DFT results

r2SCAN run on Al3PtSc2 in R-3m finished: Sc 3d projected DOS at the Fermi level (states/eV per Sc atom) = 1.19, Pt 5d projected DOS at the Fermi level (states/eV per Pt atom) = 0.25, Al 3p projected DOS at the Fermi level (states/eV per Al atom) = 0.25
r2SCAN run on Ag2La2Mg in P4/mbm finished: La 5d projected DOS at the Fermi level (states/eV per La atom) = 1.59, La 4f projected DOS at the Fermi level (states/eV per La atom) = 0.18, Ag 4d projected DOS at the Fermi level (states/eV per Ag atom) = 0.042
r2SCAN run on AuHf2Pt2 in P4/mbm finished: Hf 5d projected DOS at the Fermi level (states/eV per Hf atom) = 0.81, Pt 5d projected DOS at the Fermi level (states/eV per Pt atom) = 0.17, Au 5d projected DOS at the Fermi level (states/eV per Au atom) = 0.13
r2SCAN run on AlAu4La2Zn3 in P-4m2 finished: La 5d projected DOS at the Fermi level (states/eV per La atom) = 1.36, La 4f projected DOS at the Fermi level (states/eV per La atom) = 0.13, Au 5d projected DOS at the Fermi level (states/eV per Au atom) = 0.075, Zn 3d projected DOS at the Fermi level (states/eV per Zn atom) = 0.011, Al 3p projected DOS at the Fermi level (states/eV per Al atom) = 0.65
r2SCAN run on RhPt6Al in P4/mmm finished: Rh 4d projected DOS at the Fermi level (states/eV per Rh atom) = 2.05, Pt 5d projected DOS at the Fermi level (states/eV per Pt atom) = 0.99, Al 3p projected DOS at the Fermi level (states/eV per Al atom) = 0.14
r2SCAN run on RuSn4Zn in I4/mcm finished: Ru 4d projected DOS at the Fermi level (states/eV per Ru atom) = 0.52, Zn 3d projected DOS at the Fermi level (states/eV per Zn atom) = 0.002, Sn 5s projected DOS at the Fermi level (states/eV per Sn atom) = 0.084, Sn 5p projected DOS at the Fermi level (states/eV per Sn atom) = 0.12
r2SCAN run on Ta4Co2N in Fd-3m finished: Ta 5d projected DOS at the Fermi level (states/eV per Ta atom) = 0.45, Co 3d projected DOS at the Fermi level (states/eV per Co atom) = 0.68, N 2p projected DOS at the Fermi level (states/eV per N atom) = 0.031
r2SCAN run on Ti2PdCu3 in C2/c finished: Ti 3d projected DOS at the Fermi level (states/eV per Ti atom) = 1.53, Pd 4d projected DOS at the Fermi level (states/eV per Pd atom) = 0.24, Cu 3d projected DOS at the Fermi level (states/eV per Cu atom) = 0.13